Simulation summary

Na2Sr3CeS6 (C2/m) by r2SCAN+rVV10 → volume 25.0 Å³ per atom
ErNiGe3 (Cmmm) by DFT-r2SCAN → volume 17.5 Å³ per atom
MgCuIn2 (Cmcm) by DFT-r2SCAN → volume 20.1 Å³ per atom
BiPtSe (P3m1) by DFT-r2SCAN → volume 23.6 Å³ per atom
Mg2Pt9Ga (P4/mmm) by DFT-r2SCAN → volume 15.1 Å³ per atom
MnNi5P (P4/mmm) by DFT-r2SCAN → volume 11.4 Å³ per atom
Ba2RuIrGa6 (Fm-3m) by DFT-r2SCAN → volume 22.6 Å³ per atom
LiMo2O3(PO4)2 (P2_1/m) by r2SCAN+U → volume 12.6 Å³ per atom
Rb6ScSe4 (P6_3mc) by r2SCAN+rVV10 → volume 38.3 Å³ per atom
LaMnPt2 (R-3m) by DFT-r2SCAN → volume 21.2 Å³ per atom
MgZrZn2 (P4/mmm) by DFT-r2SCAN → volume 17.7 Å³ per atom
Ni2RhPt3 (Cmmm) by DFT-r2SCAN → volume 13.7 Å³ per atom
La4GeSi (Pmmn) by DFT-r2SCAN → volume 28.4 Å³ per atom
MgPd2Ag (P4/mmm) by DFT-r2SCAN → volume 15.8 Å³ per atom
V2InSn2 (Cmce) by DFT-r2SCAN → volume 19.9 Å³ per atom
Ti2Co2Pt (P4/mbm) by DFT-r2SCAN → volume 13.4 Å³ per atom
Nb5Si2P (I4/mcm) by DFT-r2SCAN → volume 15.8 Å³ per atom
KAg2ZrF8 (P-1) by DFT-r2SCAN → volume 16.0 Å³ per atom
SrCa3F8 (Pm-3m) by DFT-r2SCAN → volume 14.1 Å³ per atom
Y2CrMnSi2C (Cm) by DFT-r2SCAN → volume 16.5 Å³ per atom
Mg3Pt2 (C2/m) by DFT-r2SCAN → volume 16.2 Å³ per atom
UOs3 (Pm-3m) by DFT-r2SCAN → volume 16.1 Å³ per atom
Ti2TaAuC (P4/mmm) by DFT-r2SCAN → volume 14.8 Å³ per atom
SrZnMnSe3 (Cmcm) by DFT-r2SCAN → volume 23.7 Å³ per atom
YZn8 (I4/mmm) by DFT-r2SCAN → volume 16.1 Å³ per atom
K2InTiI6 (P1) by r2SCAN+U+rVV10 → volume 41.8 Å³ per atom
Y2Cu4GaGe3 (P-4m2) by DFT-r2SCAN → volume 16.6 Å³ per atom
ScRuIrGa (F-43m) by DFT-r2SCAN → volume 14.9 Å³ per atom
Zr2WZn (P4/mmm) by DFT-r2SCAN → volume 18.8 Å³ per atom
Mg2HfFe9 (R-3m) by DFT-r2SCAN → volume 14.0 Å³ per atom
RbNaScCl5 (C2/c) by r2SCAN+rVV10 → volume 28.4 Å³ per atom
Ca3Ni7C2 (R-3m) by DFT-r2SCAN → volume 13.0 Å³ per atom